Computed values

crystal, symmetry, case, method, remark, result
Al(CH3)3F(a) + RuOF3(a) → Al(CH3)2F(a) + RuO(CH3)F3(a) on a Ru(0001) surface, -, -, harmonic transition-state theory on RPBE//rev-vdW-DF2, "a bond is so stretched that an adsorbate may be little more than its pieces; a pose with a barely broken bond is lower; the barrier may be far too high, as the path may not begin at the reactant's lowest pose; the path may not begin at the reactant's pose; only an estimate, as no saddle converged; a reactant or product has no intact minimum", log10 of the forward reaction rate per site in s⁻¹ at unit coverages and 200 °C -7.3; log10 of the forward reaction rate per site in s⁻¹ at unit coverages and 300 °C -3.5; log10 of the forward reaction rate per site in s⁻¹ at unit coverages and 400 °C -0.9
Co(0001) (clean surface), -, "ordered monolayer of the phosphonic acid C12H27O3P (R-PO(OH)2 → RPO3* + H2, R = dodecyl), grafting density 3.17 molecules/nm², 1 per simulation cell", r2SCAN+rVV10 on rev-vdW-DF2 geometries, this kind of calculation missed its lab check; such changes were mostly too negative, overlayer-induced change in work function ΔW -1.09 eV
unsupported (110) nanosheet comprising 6 cationic layers of t-Hf0.5Zr0.5O2 (P42/nmc), -, "alternating Hf/Zr planes, coverage of 2 O_ads (peroxo) per 26 Å² per side, indexed to a 3.6 × 3.6 × 5.2 Å cell", PBEsol on r2SCAN+rVV10 geometries, not checked against measurements, "polymorph energy of the bulk from which the slab was cut, measured from the monoclinic (P21/c) bulk 106.6 meV per cation"
gas-phase reaction TeH(NHMe) → TeH + NHMe, -, -, CCSD(T)//PBE0-D3(BJ), not checked against measurements; spin-orbit coupling is treated only roughly, bond-breaking enthalpy at 298 K 190.2 kJ mol⁻¹
WF6 adsorbed on W(110), -, -, r2SCAN+rVV10//rev-vdW-DF2, "the same calculation in rev-vdW-DF2 missed its lab check; an adsorbed state has a lower form, perhaps behind a barrier; some starts fell apart, so it may be short-lived", "ΔE_ads (negative for stable adsorption) -1.62 eV; formation energy relative to W(s), HF(g) and H2(g) -4.55 eV"
substitutional nitrogen impurity (N_O) in amorphous In-Ga-Zn-O of composition In:Ga:Zn = 2:2:1, -, "O site, d(O–Ga) = 1.86, 1.92 Å and d(O–In) = 2.17 Å in the pristine structure, EF = E_CBM, chemical potentials from ½N2 and ½O2", HISS, "a learned potential made the glass; not checked against measurements, and a related check on crystals missed; one site in one model", energy of formation for charge state +1 6.47 eV; energy of formation for charge state -1 3.39 eV
the gas-phase ion-pair formation e⁻ + WOCl4(NHMe2) → WCl4(NHMe2)⁺ + O⁻ + e⁻, -, -, B2GP-PLYP-D3(BJ)//ωB97X-D3(BJ), not checked against measurements, minimum energy thermochemically required for the reaction at 0 K 12.00 eV
dissociation of BCl2(PH3) into BCl(PH3) and Cl in the gas phase, -, -, r2SCAN-D4//ωB97X-D3(BJ), "not checked against measurements; a ground state's spin is unsure; a ligand is only loosely held, with no true bond", BDE at 0 K 4.74 eV
AlN (aluminum nitride), "P63mc, no. 186", "ordered alloy formed by replacing 1 out of every 8 Al atoms with B, wurtzite, charge-neutral Al7BN8 supercell, space group P3m1, uniaxial tension along [0001], other stress components relaxed", DFT-r2SCAN, not checked against measurements; earlier instabilities weren't tested, relative change in theoretical tensile strength σth vs. the pure host -34.9 %
"AlN in the flat-layer P6_3/mmc-type hexagonal structure (planarity imposed), with Ca on 8.33% and Ta on 4.17% of cation sites", -, "zero external stress, random alloy modelled by one Al42Ca4Ta2N48 SQS", DFT-r2SCAN, not checked against measurements, cell length a 3.366 Å; c-axis lattice constant 4.236 Å
"Cl-terminated Ge(100)-(2×1), one Cl per dimer atom", -, "etch step (*Ge)2GeCl2 + H(g) → (*Ge)GeHCl2 + *Ge• (H• breaking the Ge-Ge back bond; once the site has reacted with 1 Cl2), simulation cell with a 1.28 nm² cross-section parallel to the surface", r2SCAN+rVV10, includes the strain of a crowded layer; its electronic state is in doubt, Ge-H distance of the newly formed bond in the product 1.54 Å
the gas-phase reaction Hf(CH3O)3Cp + HOSiH2OSiH2OH → Hf(OSiH2OSiH2OH)(CH3O)2Cp + CH3OH, -, second reactant: a molecular model of a pair of neighbouring silanols; surface modeled: silica, ωB97M-V//ωB97X-D3(BJ), "not checked against measurements; the saddle lies below the separated products; a proton relay through the neighboring OH wasn't searched, and can be far lower", singlet TS enthalpy relative to isolated reactants (T = 298 K) -58.2 kJ mol⁻¹
low-density a-InGaZnO4 (ρ = 4.75 g/cm³), -, "O atom (bonded to 1 In and 2 Zn; 3.52 Å from the defect) at an O vacancy (charge +2; the missing O was bonded to 1 In, 1 Ga and 1 Zn; nearest metals In at 2.4 Å, Zn at 2.5 Å, Ga at 3.0 Å, Ga at 3.4 Å and Zn at 3.8 Å)", DFT-r2SCAN, "not checked against measurements; a learned potential made the glass; includes a lasting rearrangement of the glass; without the cell's charged background, about 0.2 eV higher per unit of positive charge; with the core hole its sign may differ", initial-state ΔBE(O 1s) vs. the O mean in the defect-free film -0.44 eV; initial-state ΔBE(O 1s) vs. the same atom without the defect 0.19 eV
"tetragonal (P42/nmc) phase of HfO2 doped with Pb on 9.38% of cation sites, with 4.69% of the O sites vacant for charge compensation", -, "zero external stress, random alloy modelled by one Hf29Pb3O61 SQS", DFT-HSE06, "not checked against measurements; the tetragonal cell is distorted, and is tetragonal only on average", orientationally averaged ε∞ 4.57
Al2O3 (alumina), -, "aluminum recoil atom, α-Al2O3 structure type, 6 coordinating O atoms, supercell of 190 atoms at 0 K, momentum imparted along [1 -0.12 -0.88 -0.05], 38° from the vector to a coordinating atom, Al atom 2.7 Å ahead lying 0.8 Å off the recoil line", r2SCAN molecular dynamics, this method missed its lab check in oxides; from the kinematics of one head-on collision with a free atom, threshold H ion energy for any lasting displacement damage 558 eV; threshold He ion energy for any lasting displacement damage 172 eV; threshold B ion energy for any lasting displacement damage 94.9 eV; threshold F ion energy for any lasting displacement damage 79.9 eV; threshold Ar ion energy for any lasting displacement damage 80.5 eV; threshold As ion energy for any lasting displacement damage 99.5 eV
CH2CHCHCH2-covered Rh(111), -, 1.01 nm² of surface per periodic cell, rev-vdW-DF2, -, "work function at a coverage of 4.0 per nm² 3.94 eV; adsorbate Bader charge, averaged over the adlayer, at 4.0 adsorbates/nm² -0.31 e"